[r2SCAN] Al2CmN3 (space group Cmc2_1, #36): maximum magnetic moment on an individual atom = 6.35 μB, net magnetization = 1.07 T, energy by which FM order is favored over the best competing order = 1 meV per magnetic atom